Within the Bethe-Salpeter equation for an X-ray absorption spectrum (on r2SCAN's bands), oxygen monofluoride [C2] is found to have an O K-edge XANES first-peak cross section (BSE) of 7.41 Mb.